Computed values

At the WC level, Pb3CdSnS5 (Cm) shows a theoretical largest gap near E_F of 0.282 eV and a theoretical energy gap between occupied and unoccupied states of 0.282 eV. According to HSE06+D3(BJ), Bi on the Hf site in HfCl2Br2 (P2/c, monoclinic) (1 in 6) has a theoretical largest gap near E_F of 3.570 eV, a theoretical energy gap between occupied and unoccupied states of 0.626 eV, a total spin magnetic moment of the cell of 1 μB and a maximum spin magnetic moment on a single atom of 0.205 μB. According to PBEsol, CsCl2 (C2/m, monoclinic) has an E_f of -1.4 eV/atom. At the r2SCAN level, Fe on the Mo site in D019 Co3Mo (1 in 6) shows a density of states within about 0.4 eV of the Fermi energy of 0.702 states/eV per atom, a spin polarisation of the electronic states near the Fermi level of -15.91 %, a total spin magnetic moment of the cell of 14.13 μB and a maximum spin magnetic moment on a single atom of 3.024 μB. At the PBEsol level, a neutral Se monovacancy (site 3 of 4) in Ge7S3Se4 (Cm, monoclinic) (42-atom cell, from the pure elements) shows a ΔE_f of 2.5 eV. At the r2SCAN level, a neutral O monovacancy (site 2 of 2) in sodium iodate (NaIO3) (Pnma, orthorhombic) (40-atom cell, from the pure elements) (remark: doubtful: two programs disagree under PBEsol) shows a ΔE_f of 1.9 eV. According to vdW-DF, the (110) facet of SnSiGe2 (Imm2, orthorhombic) (7.8 Å film, hydrogen-capped) has an electron affinity of 3.3 eV. At the HSE06 level, the (010) surface of Ag3AuS2 (Ibam) (12.7 Å film) shows an ionization potential (IP) of 5.3 eV. According to MVS, the (100) surface of YTi2Ir2 (I4/mmm) (8.4 Å film) has a vacuum work function of 3.7 eV. At the optPBE-vdW level, Pd6ZrSi4 (P-6m2, hexagonal) shows a density of states within about 0.4 eV of the Fermi energy of 0.411 states/eV per atom. According to HSE06, La on the Sr site (site 3 of 3) in Bi3Sr7O2 (I4/mmm, tetragonal) (1 in 14) has a density of states within about 0.4 eV of the Fermi energy of 0.409 states/eV per atom. At the PET-MAD-S 1.6 (machine-learned potential) level, BiPd4Pt4 (I4/mmm, tetragonal) shows a c44 of 50.25 GPa, a Poisson's ratio (Hill) of 0.390, a polycrystalline longitudinal sound velocity of 3.746 km s⁻¹, a transverse acoustic velocity v_T in polycrystalline form of 1.589 km s⁻¹ and a Θ_D (elastic) of 211.9 K.